First-principles data

Task: estimate the transition-state theory on PBE0-D3(BJ) result for the gas-phase reaction Ag(NEt2) → Ag(NHEt) + C2H4 (remark: not checked against measurements).
Answer: log10 of the first-order rate coefficient at the high-pressure limit, in s⁻¹, at 200 °C -8.7, log10 of the first-order rate coefficient at the high-pressure limit, in s⁻¹, at 300 °C -4.8 and log10 of the first-order rate coefficient at the high-pressure limit, in s⁻¹, at 400 °C -2.0

Q: What does scalar-relativistic r²SCAN give for a single gas-phase pair of neutral Pd and Os atoms (lowest state found, E(AB) − E(A) − E(B)) (remark: not checked against measurements)?
A: The V(r = 0.9 Å) is 409.2 eV and the V(r = 1 Å) is 246.3 eV.

Q: What does r²SCAN+rVV10 give for the reaction O-Ta(NMe2)4* + H → O-Ta(NMe2)3* + HNMe2 (ligand's removal by a hydrogen atom; following O-H* + Ta(NMe2)5 → O-Ta(NMe2)4* + HNMe2; the grafted Ta is bonded to one O of the surface) on α-cristobalite SiO2(101) with 4.9 Q3 silanols (single Si-OH) per nm² (surface supercell of 1.63 nm²)?
A: The ZPE(TS) − ZPE(separated reactants) is 0.13 eV.

Task: estimate the r²SCAN+rVV10 result for a free-standing (101) film of 6 cation layers cut from tetragonal (P42/nmc) ZrO2 (indexed on a 3.6 × 3.6 × 5.2 Å cell, bare, doped with 2 Gd for Zr and 1 O vacancy per 45 Å² cell, dopants in the middle layers) (remark: not checked against measurements; the doped film is only metastable).
Answer: average ECN of Gd 7.7, average length of the bonds formed by gadolinium 2.345 Å, average Bader charge of Gd 2.13 e, nearest-neighbor Gd–Gd distance 3.61 Å, smallest separation between gadolinium and a vacant oxygen site 4.04 Å and change in bond vectors far from the dopant atoms (mean) 0.12 Å

Task: estimate the PBEsol on rescaled r²SCAN geometries (VASP) result for interstitial helium at an intrinsic stacking fault on the (111) plane of gallium(III) arsenide [F-43m, no. 216] (net charge 0, measured from its minimum-energy position in the bulk) (remark: not checked against measurements).
Answer: relative defect energy ΔE at a site with 3 gallium and 3 arsenic neighbours, 1.8 Å from the fault mid-plane on the anion-face side -0.171 eV

Task: estimate the r²SCAN ΔSCF on r²SCAN+rVV10 geometries result for a surface O atom (bonded to 3 Ir, and to Zr of the adsorbate; 0.1 Å above the adsorbate-free surface's top heavy atom) beside intact adsorbed Zr(NMe2)4 on Ir(111), with a quarter layer of O in fcc hollows (2×2) (coverage 0.98 per nm²) (remark: its lab check passed, but had no case like this).
Answer: O 1s BE (vs. E_F, one-point calibration to experiment) 530.33 eV

Q: What does ωB97M-V/SMD//B3LYP-D4 with no outer waters give for the aqueous species Fe(C3H4N2)(H2O)5²⁺ (octahedral, quintet, ligand bound by 1 ring N, protonated at ring N; ligand, in any protonation state: imidazole)?
A: The IAO net charge q(Fe) is 1.43 e, the intrinsic atomic orbital charge on the imidazole ligand is 0.14 e, the average IAO charge per water ligand is 0.09 e, the max q_IAO(H) is 0.434 e and the spin population on Fe is 3.79.

Q: What does ωB97M-V without VV10//ωB97X-D3(BJ) give for gaseous TeF5 (name: tellurium pentafluoride)?
A: The total dipole moment is 1.64 D.

Task: estimate the HSE06 on r²SCAN+rVV10 geometries result for wurtzite GaN doped with 33.3% La on the cation sites ((0001) film, -1% biaxial strain, one Ga32La16N48 SQS) (remark: this method missed its lab check).
Answer: theoretical energy gap (counting any defect levels) 2.31 eV

Q: What does HSE06 on r²SCAN+rVV10 geometries give for HfO2 (polar orthorhombic Pca2₁) doped with Lu on 12.5% of the cation sublattice and charge-balanced by vacancies on 3.12% of O sites (zero external stress, single Hf28Lu4O62 SQS cell, lowest-lying free (unconstrained) switching path found, 32-f.u. cell) (remark: not checked against measurements)?
A: The transition-state energy for polarization switching, relative to the initial polar state is 31.3 meV per formula unit.

Task: estimate the ωB97M-V//PBE0-D3(BJ) result for the gas-phase reaction CoCp(CO)(PF3) → CoCp(PF3) + CO (remark: this method missed its lab check; unsure, as CCSD(T) disagrees).
Answer: bond dissociation enthalpy at 298 K 119.3 kJ mol⁻¹, G(products) − G(reactants) at 298 K and 1 bar 68 kJ mol⁻¹, G(products) − G(reactants) at 500 K and 1 bar 33 kJ mol⁻¹ and G(products) − G(reactants) at 700 K and 1 bar -2 kJ mol⁻¹

Task: estimate the DFT (r2SCAN) result for off-center substitutional C at the Al site in rhodium aluminide [Pm-3m, no. 221] (remark: it's magnetic in only some functionals).
Answer: Ω_rel (supercell size: 216 sites) -0.1 Å^3, d_min(defect–Al) 2.03 Å, displacement of the C defect atom from its site center 1.15 Å, net atomic charge of the C defect atom from Bader analysis -0.96 e and on-site magnetic moment of the C point defect, component along the net moment of the supercell 0.44 Bohr magnetons